DFT results

Task: estimate the optB88-vdW//rev-vdW-DF2 result for Ni(EtCp)2 adsorbed on Al/Ni-terminated NiAl(110) precovered with 7.3 CH3 per nm² (A = 1.64 nm²) (remark: the same calculation in rev-vdW-DF2 missed its lab check on clean surfaces).
Answer: binding energy to the surface (negative if bound) -0.96 eV and ΔΔE_ads vs. clean surface (positive = weaker binding) 0.18 eV

Q: What does HSE06-D3//r2SCAN+rVV10 give for TaCl5 on GaN(0001) terminated by a 3:1 mix of OH and H2O on the top Ga atoms (associative (non-dissociative) adsorption at 0.95 nm⁻²) (remark: not checked against measurements; the slab has an unscreened polarization field; the surface is metastable, as it has a lower form; a bond of the surface opens)?
A: The ΔE_ads (negative means binding) is -2.14 eV.

Task: estimate the rev-vdW-DF2 result for Ni(CH2CHCH2)2 adsorbed on Ni/Si-terminated NiSi(111) precovered with 1.7 CH2CHCH2 per nm² (1.16 nm² cell) (remark: this method missed its lab check on clean surfaces; the layer rearranges into a higher form than its reference, and a lower one may exist).
Answer: binding energy to the surface (negative if bound) -2.14 eV

Q: What does rev-vdW-DF2//r2SCAN+rVV10 give for CO on AlN(10-10) with NH2 on all top Al sites and H on all top N sites, one per site (associative (non-dissociative) adsorption at 1.08 nm⁻²) (remark: not checked against measurements)?
A: The ΔE_ads (negative means binding) is -0.15 eV.